Calculated properties

1. BeF4LiNa [Pnma, orthorhombic]: r2SCAN meta-GGA G 25 GPa, Young's modulus (Y) 63 GPa
2. Mg5Ga2 (pentamagnesium digallide) [Ibam, orthorhombic]: r2SCAN meta-GGA G 28 GPa, Young's modulus (Y) 71 GPa
3. WB4 (tungsten tetraboride) [P63/mmc, hexagonal]: r2SCAN+rVV10 G 232 GPa, Young's modulus (Y) 556 GPa
4. CsB3O5 (cesium triborate) [P212121, orthorhombic]: r2SCAN meta-GGA G 13 GPa, Young's modulus (Y) 34 GPa
5. CuTiV [P4/nmm, tetragonal]: r2SCAN meta-GGA G 62 GPa, Young's modulus (Y) 160 GPa
6. C3Hf2Ta2 [C2/m, monoclinic]: r2SCAN meta-GGA G 156 GPa, Young's modulus (Y) 383 GPa
7. Si2Te [P-1]: r2SCAN+D4 G 22 GPa, Young's modulus (Y) 53 GPa
8. Ba7Sr8BiO2(O2)15 [P1]: r2SCAN meta-GGA G 30 GPa, Young's modulus (Y) 79 GPa
9. LaOP [Cmcm, orthorhombic]: r2SCAN meta-GGA G 45 GPa, Young's modulus (Y) 113 GPa
10. ZnAlPSe [Pmn21]: r2SCAN+rVV10 G 40 GPa, Young's modulus (Y) 102 GPa
11. Cu2Te3Y [C2/m, monoclinic]: r2SCAN+rVV10 G 25 GPa, Young's modulus (Y) 65 GPa
12. NiAuIn2 [P-3m1]: r2SCAN+rVV10 G 28 GPa, Young's modulus (Y) 78 GPa